[r²SCAN] Cu3AsSe4 (I-42m), Ge substituting for As, 1 in 4: mean density of states in a window of roughly ±0.4 eV centred on E_F = 0.343 states/eV per atom
[GGA-PBEsol] GaInSc₂O₆ (R3, rhombohedral), Cd on the Ga site (CdGa), sublattice concentration 1/4: total spin moment m_s of the cell = 0.998 μ_B, largest atomic spin magnetic moment = 0.106 μ_B
[GGA-PBE] InGaAsSb (R3m), (11-20) surface, 4.4 Å film: EA = 3.77 eV
[PBE+D3(BJ)] CdPbI₄ (P3m1, trigonal): length of lattice vector a = 4.368 angstrom, unit-cell edge length c = 13.95 angstrom
[r²SCAN] monoclinic NbTe2 (C2/m), (010) surface, 7.3 Å film (remark: doubtful: it includes the strain energy of another functional's geometry): γ_surf = 0.55 J m⁻²
[GGA-PBE] TaRuSb (F-43m), Ir substituting for Ru, 1 in 8 (remark: doubtful): substitutional energy = 0.30 eV
[WC] Ni₂KSe₂ (I4/mmm, tetragonal): mean density of states in a window of roughly ±0.2 eV centred on E_F = 1.190 states/eV per atom
[GGA-PBE] NbC, (001) film, about 11 Å thick, with V for the outermost Nb: WF = 4.36 eV
[MACE-MPA-0 (machine-learned potential)] high-temperature tetragonal niobyl phosphate, neutral vacancy on the O sublattice (VO) (next to 1 Nb), relative to the pure elements, supercell of 28 atoms: formation energy E_f = 4.76 eV
[r²SCAN] TiSSe (P3m1, trigonal): mean density of states in a window of roughly ±0.2 eV centred on E_F = 0.177 states/eV per atom, mean magnitude of the group velocity on the Fermi surface = 3.547 10⁵ m/s
[rev-vdW-DF2] platinum (Pt), neutral interstitial H atom (Hᵢ), calculated in a cell of 27 atoms: mean density of states in a window of roughly ±0.4 eV centred on E_F = 1.357 states/eV per atom
[GGA-PBEsol] BiSbTe₃, Pb on the Bi site (PbBi) in a sheet, sublattice concentration 1/4: WF = 5.08 eV
[GGA-PBEsol] gold (Au), (001) surface, film 8.3 angstroms in thickness: mean density of states in a window of roughly ±0.2 eV centred on E_F = 0.282 states/eV per atom
[GGA-PBEsol] Al₂GaIn₃P₂As₄ (P1, triclinic): formation energy from the elements = -0.31 eV/atom
[GGA-PBEsol] CdK₄P₂ (R3̄m, rhombohedral): elastic stiffness coefficient c44 = 5.84 GPa, Poisson's ratio (Voigt–Reuss–Hill average) = 0.287, aggregate compressional wave velocity V_P = 3.613 km s⁻¹, polycrystalline transverse sound velocity = 1.975 km s⁻¹, Debye characteristic temperature from elastic data = 200.3 K
[r²SCAN] elemental potassium (K) (Im3̄m, cubic), (111) surface, film 16.6 angstroms in thickness: WF = 2.18 eV [experiment: K (bcc, Im-3m): work function 2.24 eV]
[GGA-PBE] germanium-IV, B at a substitutional site (BGe), sublattice concentration 1/32: mean density of states in a window of roughly ±0.4 eV centred on E_F = 0.193 states/eV per atom
[PBE+D3(BJ)] ordered AlSe₀.₅S₀.₅ (R3m, rhombohedral), neutral Se antisite on the S site (SeS), calculated in a cell of 28 atoms: average outward displacement of the defect's nearest neighbors = 0.060 angstrom, largest displacement magnitude among host-lattice atoms = 0.065 angstrom
[GGA-PBEsol] Nb₂TaN₃ (Amm2, orthorhombic): formation energy from the elements = -1.37 eV/atom
[GGA-PBE] SiGeO4 (C2221), (110) surface, 15.0 Å film: EA = 4.29 eV
[PET-OMat-S (machine-learned potential)] CoFe (Pm-3m), (110) surface, 15.6 Å film: γ_surf = 2.31 J m⁻²
[vdW-DF-C09] InRbS₂ (I4̄2d, tetragonal), (110) surface, film 7.8 angstroms in thickness: calculated VBM–CBM gap = 2.14 eV
[GGA-PBEsol] TaGeSi (P3212), (0001) surface, 11.1 Å film: WF = 4.32 eV
[LDA] gallium monoarsenide (GaAs): formation energy from the elements = -0.32 eV/atom [experiment: formation enthalpy -17 kcal/mol, or -0.369 eV/atom (298 K)]
[WC] HfPtBi (I4mm), (110) surface, 4.8 Å film (remark: doubtful): mean density of states in a window of roughly ±0.2 eV centred on E_F = 0.675 states/eV per atom
[PET-MAD-S 1.6 (machine-learned potential)] Zn5SSe3Te (Imm2), neutral Se vacancy (site 2 of 3), 30-atom cell, from the pure elements: formation energy E_f = 4.14 eV
[WC] CuAuTi₂ (P4mm, tetragonal), (110) surface, film 6.8 angstroms in thickness (remark: doubtful: it includes the strain energy of another functional's geometry): γ_surf = 2.06 J m⁻²
[r²SCAN+rVV10] NiPtTi₂Si₂ (Pmn2₁, orthorhombic), (100) surface, film 5.6 angstroms in thickness: WF = 4.62 eV
[PW91] PdCo₄ (Immm, orthorhombic), (010) surface, film 7.1 angstroms in thickness: calculated VBM–CBM gap = 0.00 eV
[GGA-PBEsol] SnHf₃O₈ (I4̄2m, tetragonal) (remark: doubtful: it includes the strain energy of another functional's geometry): formation energy from the elements = -3.07 eV/atom
[GGA-PBEsol] ordered Sn₀.₂Si₀.₈C (P3m1, trigonal), Bi on the Sn site (BiSn), sublattice concentration 1/4: substitutional energy = 2.98 eV
[GGA-PBE] PdIrSi₂ (Pmn2₁, orthorhombic), (100) surface, film 7.0 angstroms in thickness: EA = 4.69 eV